formula & symmetry & theory & result \\
\hline
Fe4IrCoSi2 & P-4m2 & r²SCAN & volume 11.5 Å³/atom \\
trigonal Bi$_{2}$CN$_{2}$O$_{2}$ & No. 164 & HSE & computed band gap 2.92 eV \\